Calculated properties

Calculations on the V_P (q = 0) defect (5-fold site) in Ca₂Pt₂Pd₂P₃ [I4̄m2] (supercell of 36 atoms) with rev-vdW-DF2 yield a density of states within about 0.4 eV of the Fermi level of 0.415 states/eV per atom.